Calculated properties

| Formula | Case | Functional | Remark | Result |
|---|---|---|---|---|
| the gas-phase ion-pair formation e⁻ + CF3COF → CF3CO⁺ + F⁻ + e⁻ | parent molecule: trifluoroacetyl fluoride | r2SCAN-D4//ωB97X-D3(BJ) | not checked against measurements | 0 K thermochemical limit for the reaction 10.50 eV |
| gaseous GeCl3(OiPr) | name: trichloro(isopropoxy)germane | ωB97M-V//ωB97X-D3(BJ) | the ion is at best metastable | energy change of the cation on relaxation from the neutral geometry -0.74 eV |
| reaction RuH₂Cl₂(g) + e⁻ → RuHCl₂⁺(g) + H⁻(g) + e⁻ | - | PBE0-D3(BJ)//ωB97X-D3(BJ) | not checked against measurements | 0 K thermochemical limit for the reaction 11.41 eV |
| gas-phase reaction HfCl4 + Si(OH)(NH2)3 → Hf(OSi(NH2)3)Cl3 + HCl | second reactant: a molecular model of a silanol on nitride; surface modeled: silicon nitride | PW6B95-D3(BJ)//ωB97X-D3(BJ) | not checked against measurements; the saddle lies below the separated products; another of the model's groups binds in the highest saddle, which may lie too low | enthalpy barrier at 298 K with respect to the free reactants on the singlet potential energy surface -51.6 kJ/mol |